Simulation summary

Crystal  Space group  System  Method  Result  lab value
zinc-blende InSb  F-43m  -  r2SCAN  aggregate compressional wave velocity V<sub>P</sub> 3.587 km s⁻¹; speed of sound (shear waves, polycrystal) 1.976 km s⁻¹; Debye temperature derived from elastic moduli 200.0 K  longitudinal speed of sound 3.7 km/s, transverse speed of sound 1.91 km/s (293 K), Debye temperature 200 K (zincblende, 0 K)
Mg<sub>2</sub>ScCu<sub>9</sub>  C2/m, monoclinic  neutral Cu vacancy (site 3 of 3), 36-atom supercell, elemental reference states  PET-MAD-S 1.6 (machine-learned potential)  E<sub>f</sub> 1.2 eV  -
BaRuSbO<sub>6</sub>  P312, trigonal  neutral interstitial H atom, 27-atom supercell, elemental reference states  SevenNet-l3i5 (machine-learned potential)  E<sub>f</sub> -0.6 eV  -
Pt3Bi2Se2  I213  Te substituting for Se, 1 in 8  r2SCAN  unit-cell parameter a 8.632 angstrom; doped-site bond distance d<sub>avg</sub>, averaged over the 3 nearest neighbours 2.592 angstrom; relative change in volume per atom 0.848 %  -
CrPt<sub>5</sub>  P4/mmm, tetragonal  -  PBEsol  bulk modulus B 286 GPa  -
Pd2AsTe  P-6m2  -  PBEsol  average volume per atom 19 Å3/atom  -
(11-20)-oriented Hf<sub>4</sub>SbAs<sub>2</sub>P surface  P-6m2, hexagonal  7.5-Å-thick slab  r2SCAN+rVV10  WF 4.2 eV  -
(110)-oriented CoPt surface  I4<sub>1</sub>/amd, tetragonal  9.2-Å-thick slab  PBEsol+DMFT  maximum long-time d-shell magnetic moment in the paramagnetic phase 1.782 Bohr magnetons; largest equal-time local magnetic moment of any d shell 1.965 Bohr magnetons  -